Simulation summary

Q: What does PET-OMat-S (machine-learned potential) give for ScZn₂In in P4/mmm?
A: The energy of formation is -0.29 eV per atom.

Q: What does HSE06 hybrid DFT give for AgAlTe₂ in I-42d?
A: The lattice constant a is 6.385 Å, the lattice constant c is 12.10 Å, the density is 5.254 g/cm³ and the mean distance to the nearest neighbour is 2.675 Å.
When it is measured, a = 6.3 Å (chalcopyrite, 300 K).

Q: What does HSE06@PBE give for AuCl in I4₁/amd (under biaxial strain of +1.5% in the (001) plane)?
A: The theoretical smallest direct gap is 2.511 eV.

Q: What does PET-OMAD-S (machine-learned potential) give for InGa₂NAs₂ in Cm?
A: The shear modulus (Hill average) is 39.44 GPa, the Young's modulus (Hill average) is 101.5 GPa, the Poisson's ratio (Hill average) is 0.287, the Vickers hardness (empirical estimate) is 5.956 GPa, the longitudinal speed of sound in a polycrystal is 4.745 km/s and the transverse speed of sound in a polycrystal is 2.592 km/s.

Task: estimate the evGW@r2SCAN result for Ag₃TiF₇ in R3m.
Answer: theoretical band gap 4.68 eV

Q: What does HSE06 hybrid DFT give for Lu₂ScF₉ in R-3 (remark: doubtful: it includes the strain energy of another functional's geometry)?
A: The energy of mixing from LuF3 and ScF3 in the P-3m1 structure is 4.671 meV/atom.

Q: What does MACE-MPA-0 (machine-learned potential) give for B₃N₂P in Imm2 (under biaxial strain of +3.6% in the (100) plane) (remark: doubtful: it relaxed to a cell whose proportions differ from the given one's by over 8%; without LO-TO splitting)?
A: The top optical phonon is 710 cm⁻¹.

Task: estimate the DFT (PBEsol) result for Zr₃PdPt₂Zn₃In₃ in Imm2 (under 10 GPa).
Answer: density of states within about 0.4 eV of the Fermi level 0.354 states/eV per atom

Task: estimate the WC result for Ti₂Pd₃ in C2/m.
Answer: density of states within about 0.2 eV of the Fermi level 1.053 states/eV per atom

Task: estimate the r2SCAN meta-GGA result for SrAg₂Zn₂ in I4/mmm.
Answer: volume 21.6 Å³ per atom

Task: estimate the r2SCAN meta-GGA result for BaTa₂O₆ in P-31m.
Answer: hole mass (harmonic mean over directions) 1.109 m_e

Q: What does r2SCAN+rVV10 give for cubic BAs in F-43m (applied [110]–[001] shear of +3.38%)?
A: The theoretical smallest direct gap is 2.981 eV.
Measurements on unstrained BAs (F-43m) find a smallest direct gap of 4.12 eV (298 K, ellipsometry).

Q: What does HSE06 hybrid DFT give for RhCo₄ in R-3m?
A: The net moment is 1.75 μB per atom.

Task: estimate the r2SCAN meta-GGA result for LiInTe₂ in P-3m1 (under uniaxial strain of -0.75% in the [11-20] direction) (remark: without LO-TO splitting).
Answer: top optical phonon 236 cm⁻¹

Task: estimate the PET-OMat-S (machine-learned potential) result for Cd₂ZnSe₃ in Imm2 (remark: without LO-TO splitting).
Answer: top optical phonon 197 cm⁻¹

Task: estimate the GFN1-xTB (tight binding) result for GaAl₂As₃ in C222.
Answer: volume 22.4 Å³ per atom